HgCd₂Te₃ (100) (Pmn2₁, #31), slab thickness = 9.2 Å; mBEEF; CBM depth below vacuum: 4.2 eV
NaHS (R3m), (11-20) surface, 11.1 Å film; DFT-PBEsol; CBM depth below vacuum: 2.3 eV
Sr2CuWO6 (I4/m), (100) surface, 10.7 Å film; DFT-r2SCAN; CBM depth below vacuum: 5.1 eV
GaTeSiAs (P3m1), sheet, 4 layers; r2SCAN+D4 (remark: doubtful); CBM depth below vacuum: 5.2 eV
ordered GaTe₀.₅S₀.₅, neutral S-site vacancy in a sheet, supercell size: 48 atoms; DFT (LDA) (remark: doubtful); CBM depth below vacuum: 4.3 eV
Hf3Zr2Se10, sheet; HSEsol; CBM depth below vacuum: 5.0 eV
NiSn₂F₆, Pt dopant on a Ni site in a sheet, 1/4 substitution; r2SCAN+rVV10; CBM depth below vacuum: 4.5 eV
UNa₂O₄ (100) (Pbam, #55), slab thickness = 14.2 Å; DFT-r2SCAN; CBM depth below vacuum: 4.1 eV
BiPb₂ScO₆ (010) (P2₁/c, #14), slab thickness = 8.8 Å; HISS+SOC; CBM depth below vacuum: 4.1 eV
InAlS3, sheet; DFT-r2SCAN; CBM depth below vacuum: 4.5 eV
ordered Sb₂S₀.₅Te₂.₅ (C2/m, #12), 2D form, thickness of 2 layers; HSE06+D3; CBM depth below vacuum: 4.3 eV
pyrite-type PbO2 (Pa-3), (001) surface, 10.8 Å film; r2SCAN+rVV10; CBM depth below vacuum: 7.5 eV
CuScBaSe₃ (010) (P2₁/m, #11), slab thickness = 8.0 Å; DFT-HSE06; CBM depth below vacuum: 2.7 eV
SnPb₂S₃ (100) (Pmmn, #59), slab thickness = 12.4 Å; HSEsol; CBM depth below vacuum: 3.5 eV
PbCa₂Br₆, neutral Br-site vacancy (next to 1 Ca and 2 Pb) in a sheet, supercell size: 27 atoms; DFT-HSE06 (remark: doubtful); CBM depth below vacuum: 4.2 eV
Pt₃SeS₅, Cu dopant on a Pt site (next to 6 S) in a sheet, 1/9 substitution; HISS (remark: doubtful); CBM depth below vacuum: 5.8 eV
NbTl₂CsTe₄ (100) (I4̄2m, #121), slab thickness = 20.5 Å; optB88-vdW; CBM depth below vacuum: 4.0 eV
ordered Hf₀.₅Ti₀.₅S₂ (C2/m, #12), 2D form, thickness of 3 layers; r2SCAN+rVV10; CBM depth below vacuum: 5.8 eV
CsAcTe2 (R-3m), (11-20) surface, 4.8 Å film; DFT-r2SCAN; CBM depth below vacuum: 2.2 eV
HgNaSe (010) (C2/m, #12), slab thickness = 13.4 Å; DFT-r2SCAN; CBM depth below vacuum: 3.2 eV
ordered PtS₁.₅Se₀.₅ (P2₁/m, #11), 2D form, thickness of 2 layers; sX-LDA (remark: doubtful: this k-mesh is coarse for a metal); CBM depth below vacuum: 5.0 eV
CoTeO3 (Pnma), (001) surface, 5.3 Å film; HISS (remark: not the ground state); CBM depth below vacuum: 2.4 eV
CuNb2O6 (P-1), (100) surface, 7.3 Å film; DFT-r2SCAN (remark: not the ground state); CBM depth below vacuum: 5.3 eV
HfBa₂Se₄ (100) (I4/mmm, #139), slab thickness = 7.7 Å; DFT-HSE06; CBM depth below vacuum: 3.1 eV